C2 Si1 Sn5 [Pm] was studied in HSE06, where its calculated band-gap energy equals 0.00 eV.

Ni2CuAl3 [P4/mmm] was studied in HSE03, where its calculated band-gap energy equals 0.00 eV.